Simulation summary

Compound; Space group; Case; Theory; Calculated band gap Eg [eV]; measured
hafnium indium carbide; R3m, No. 160; (11-20) facet, 4.9 Å slab; PBEsol; 0.00; bulk Hf2InC (211 MAX phase, P63/mmc): band gap = 0 eV (a metal, no gap)
Y₆C₂N; C2/m, No. 12; (010) facet, 3.5 Å slab; LDA; 0.00; -